First-principles data

Formula	Space group	System	Method	Remark	Result
AgCr2O8Re	I-4	-	PBE+U	-	formation energy from the elements -1.62 eV/atom
AlB7N8	Cmm2	-1.5% uniaxial strain parallel to [100]	PBE+D3(BJ)	-	directionally averaged hole effective mass (harmonic mean) 1.262 m_0; ΔE vs. the undeformed cell 4.760 meV per atom; uniaxial stress (+ tensile, − compressive) -10.69 GPa
CPZr2	P4/mmm	-	PBEsol	-	bulk modulus 179 GPa
Ag3Al4Ni	R3	lattice parameters set to Pt3NiAl4 values	PW91	-	calculated bandgap 0.00 eV
O3Pr2	P-3m1	+1% strain along [0001], no Poisson relaxation	HSE06	-	largest on-site spin moment 1.892 Bohr magnetons
In2Te3	Immm	-	PBE+D3(BJ)	-	total DOS at the Fermi energy 0.520 states/eV per atom; total energy with respect to the R-3m structure 35.16 meV per atom
ilmenite-type GeO3Zn	-	-	SevenNet-0 (machine-learned potential)	-	formation energy from the elements -1.59 eV/atom
K5LiS6	Amm2	-	r2SCAN	doubtful: it includes the strain energy of another functional's geometry	formation energy from the elements -1.06 eV/atom